DFT-PBEsol run on K3As5O9 in P31m (remark: doubtful: the cell is unstable against strain in DFT) finished: C11 = 28.64 GPa, C12 = 8.68 GPa, C13 = 0.59 GPa, C33 = 20.59 GPa, C44 = -11.11 GPa
rev-vdW-DF2 run on GaB5N4As2 in No. 156, at a pressure of 4 GPa finished: volume = 10.6 Å³ per atom
DFT-PBEsol run on Ge2Sn9C in No. 156 finished: volumetric mass density = 5.719 g/cm3, nearest-neighbor distance averaged over all atoms = 2.610 Å, unit-cell edge length a = 4.342 Å, c lattice constant = 21.79 Å, average Sn-site bond length (first coordination sphere) = 2.736 Å
DFT-PBEsol run on ordered In0.5Al0.5N in No. 156, under biaxial strain of +0.5% in the (0001) plane (remark: without LO-TO splitting) finished: highest-frequency Γ mode without LO–TO splitting = 702 1/cm